Calculated properties

We ran PET-OMAD-S (machine-learned potential) on ordered Mg0.6Zn0.4O (space group R-3m) (at 2 GPa) and found that its volume is 9.4 Å³/atom.
We ran HISS on Ba1 Pt1 Si1 Sn2 (space group I4mm) and found that its volume is 23.9 Å³/atom.
When Cr1 Mn1 Nb2 (space group Fm-3m) ([001] axis strained uniaxially by -2%) is calculated with PET-OMat-S (machine-learned potential), the volume is 14.6 Å³/atom.
We ran DFT (PBEsol) on CaTiIrIn (space group F-43m) and found that its volume is 17.8 Å³/atom.